[r²SCAN+U] HT-CoLiO2, temperature: 300: 4-phonon to total scattering rate ratio τ_4ph⁻¹/τ_tot⁻¹ for heat-carrying modes (phonon BTE, r2SCAN+U, 300 K) = 15 %, thermal-conductivity-weighted median phonon mean free path Λ50 at 300 K (Boltzmann transport, r2SCAN with Hubbard U) = 29.4 nm
[r²SCAN+U] 2H-CoCuO2, temperature: 300: 4-phonon to total scattering rate ratio τ_4ph⁻¹/τ_tot⁻¹ for heat-carrying modes (phonon BTE, r2SCAN+U, 300 K) = 10 %, thermal-conductivity-weighted median phonon mean free path Λ50 at 300 K (Boltzmann transport, r2SCAN with Hubbard U) = 163.1 nm, r2SCAN+U isotope effect P = κ_pure/κ_nat − 1 on the lattice thermal conductivity at 300 K = 2.4 %
[r²SCAN+U] α-CoNaO2, temperature: 300: 4-phonon to total scattering rate ratio τ_4ph⁻¹/τ_tot⁻¹ for heat-carrying modes (phonon BTE, r2SCAN+U, 300 K) = 10 %, thermal-conductivity-weighted median phonon mean free path Λ50 at 300 K (Boltzmann transport, r2SCAN with Hubbard U) = 50.4 nm
[r²SCAN+U] ScAlMoO6 [Pbcn]: 4-phonon to total scattering rate ratio τ_4ph⁻¹/τ_tot⁻¹ for heat-carrying modes (phonon BTE, r2SCAN+U, 300 K) = 4 %, largest principal value of the r2SCAN+U BTE lattice thermal conductivity tensor at 300 K = 5.23 W/(m·K), thermal-conductivity-weighted median phonon mean free path Λ50 at 300 K (Boltzmann transport, r2SCAN with Hubbard U) = 14.9 nm, r2SCAN+U BTE mean phonon thermal conductivity at 300 K neglecting phonon-isotope scattering = 4.39 W/(m·K)